Simulation summary

We ran r2SCAN+D4 on Mg2C (Fm-3m) (remark: without LO-TO splitting) and found that its highest zone-center phonon frequency is 420 cm-1.
We ran r2SCAN+D3(BJ) on Hf1 Se5 Sn1 Te1 Zr1 (Cm) and found that its density of states within about 0.4 eV of the Fermi level is 0.143 states/eV per atom, its highest zone-centre vibration of the computed cell is 240.2 cm⁻¹ and its energy of mixing from Hf2ZrSe5Te and Sn2ZrSe5Te in the Cm structure is 19.20 meV/atom.
When La1 Pt3 Rh2 (Cmmm) is calculated with r2SCAN+SOC, the volume is 18.1 Å³/atom.
When Cu2 Mg1 Sc1 (Fm-3m) is calculated with r2SCAN-L, the volume is 16.0 Å³/atom.
When Au1 Ca2 Co3 (R-3m) (+2% biaxial strain in the (10-10) plane) is calculated with BLYP, the net magnetic moment is 0.61 μB/atom.
We ran optB86b-vdW+U+SOC on B1 Lu2 (Fm-3m) and found that its theoretical band gap is 0.00 eV.
We ran PBEsol on Hf2 O8 Ru1 Ti1 (Cmmm) and found that its theoretical band gap is 0.00 eV.
When Ge2 Se6 Sn1 (C2/c) is calculated with PBEsol (remark: doubtful), the static dielectric constant is 13.5.
When ordered BaLaAgSe0.5S2.5 (Cm) is calculated with SevenNet-0 (machine-learned potential), the volume is 27.5 Å³/atom.
We ran r2SCAN on Ca1 Cu2 P2 (P-3m1) and found that its density of states within about 0.2 eV of the Fermi level is 0.660 states/eV per atom, its Drude plasma energy (mean over directions) is 4.511 eV, its Drude plasma energy (in the basal plane) is 5.079 eV, its Drude plasma energy (along c) is 3.073 eV, its resistivity times mean free path, ρλ (mean over directions) is 11.66 10⁻¹⁶ Ω m² and its resistivity times mean free path, ρλ (in the basal plane) is 9.256 10⁻¹⁶ Ω m².
We ran LAK on Ni1 Pd2 Ti1 (F222) and found that its density of states within about 0.4 eV of the Fermi level is 0.678 states/eV per atom.
When K2 Pd1 S2 (Cmc21) is calculated with PBEsol, the volume is 24.3 Å³/atom.
When ordered Cd0.2Zn0.8Se0.2Te0.8 (R3m) is calculated with r2SCAN, the theoretical smallest direct gap is 0.864 eV.
When B4 Nb1 Ta2 Zr1 (Pmm2) is calculated with PBEsol, the elastic Debye temperature is 629.0 K.
When wurtzite CdTe is calculated with Stillinger-Weber (force field), the lowest optical phonon at the zone centre (negative if imaginary) is 47.66 cm⁻¹.
When L12 TiIr3 (Pm-3m) (+2% biaxial strain in the (111) plane, other dimensions held) is calculated with HSE06, the density of states within about 0.2 eV of the Fermi level is 0.514 states/eV per atom, the mean Fermi velocity is 5.477 10⁵ m/s, the energy relative to the unstrained cell is 28.06 meV/atom and the mean in-plane stress, positive in tension is 15.05 GPa.